Crystal, Symmetry, System, Method, (0001) out-of-plane strain [%]
Al6N5P, P3m1, -2% biaxial strain in the (0001) plane, GGA-PBEsol, 1.622
Al2InN3, P-3m1, -2% isotropic strain within the (0001) plane, GGA-PBE, 0.603
HfWCSi, R3m, -1.6% isotropic strain within the (0001) plane, r²SCAN, 1.907
GaBP2, R3m, -3% biaxial strain in the (0001) plane, r²SCAN, 1.005
wurtzite BAs, -, -1.2% isotropic strain within the (0001) plane, GGA-PBEsol, 0.191
MoSeTe, P3m1, -0.75% isotropic strain within the (0001) plane, rev-vdW-DF2, 0.375
4Hb-TaSe2, P6_3/mmc, -2.4% isotropic strain within the (0001) plane, PBE+D3(BJ), 0.976
Ti3W3Ru7, R3m, -2.4% isotropic strain within the (0001) plane, GGA-PBEsol, 2.195
LaCeO3, P3m1, +2.4% biaxial strain in the (0001) plane, GGA-PBEsol, -3.063
ordered Ge0.25Si0.75C, P3m1, +1.5% isotropic strain within the (0001) plane, GGA-PBEsol, -0.319
ordered In0.6Ga0.4P, R3m, -1.5% isotropic strain within the (0001) plane, GGA-PBEsol, 0.820
TiNbAlC, P-3m1, -0.75% isotropic strain within the (0001) plane, GGA-PBEsol, 0.448
NbWS4, P-6m2, +2% isotropic strain within the (0001) plane, PBE+D3(BJ), -0.424
ReO3, P6322, +3% biaxial strain in the (0001) plane, GGA-PBEsol, -2.104
Ge3N4, P31c, +1.5% biaxial strain in the (0001) plane, DFT-LDA, -0.983
Hf2Ru2AsP, P-6, +1% isotropic strain within the (0001) plane, DFT-LDA, -1.011